DFT results

Formula, Symmetry, Functional, Heat of formation [eV per atom]
Zn3Cr4PaO12, Im-3, r²SCAN+U, -2.31
Ba2Pd6SnSi, C2/m, r2SCAN, -0.68